Calculated properties

monoclinic Tl2AuTaSe4 (space group #5), start: r²SCAN by GW (G0W0 from r2SCAN) -> calculated band gap 1.85 eV
rhombohedral Ba6V2W2O17 (space group #160) by HSE06 -> calculated band gap 3.61 eV